First-principles data

| Formula | Symmetry | System | Functional | Remark | Result | measured |
|---|---|---|---|---|---|---|
| SrBa3C8 | C2, #5 | +5.4% shear strain between [100] and [010] | r²SCAN | - | lowest zone-center optical phonon frequency (negative if imaginary) 42.33 cm-1 | - |
| Ga2CuLiSeS3 | Cm, #8 | - | HSE06 | - | highest zone-center phonon frequency of the computed cell 407.8 cm-1; energy relative to the composition-weighted average of LiCuGa2Se4 and LiCuGa2S4 in their I-42m forms 3.995 meV/atom | - |
| AgNaF2 | P63/mmc, #194 | - | PET-MAD-S 1.6 (machine-learned potential) | - | volume per atom 13 Å³/atom | - |
| ZrScSi2As2 | P4mm, #99 | - | PET-MAD-S 1.6 (machine-learned potential) | without LO-TO splitting | ω_max(Γ) 272 cm-1 | - |
| Zn4SeS2Te | Cm | - | r²SCAN | - | lowest zone-center optical phonon frequency (negative if imaginary) 52.69 cm-1 | - |
| NiHf2La | P4/mmm, #123 | - | PBEsol | - | lowest zone-center optical phonon frequency (negative if imaginary) 52.01 cm-1 | - |
| Au2MoMg | P4/mmm, #123 | - | PBEsol | - | volume per atom 16 Å³/atom | - |
| Sn2Sc6N | Fm-3m, #225 | - | MGGAC | - | DOS within ~0.2 eV of EF 1.088 states/eV per atom | - |
| Zn3Mg2SSe4 | R3m, #160 | +1.6% biaxial strain in the (10-10) plane, other dimensions held | TASK | - | theoretical band gap 3.0 eV | - |
| Mo2SrBaO8 | I-4m2, #119 | - | PBEsol | - | second-order elastic constant C44 17.91 GPa; Voigt-Reuss-Hill Poisson ratio ν_VRH 0.361; aggregate compressional wave velocity VP 4.480 km/s; aggregate shear-wave velocity VS 2.088 km/s; elastic Debye temperature θD 268.6 K | - |
| MoAl2 | Cmmm | - | LAK | - | theoretical band gap 0.0 eV | MoAl2 (phase not stated): band gap 0 eV (metallic, no gap) |
| AlLi2H5 | P4/mmm, #123 | - | r2SCANh | - | theoretical band gap 2.5 eV | - |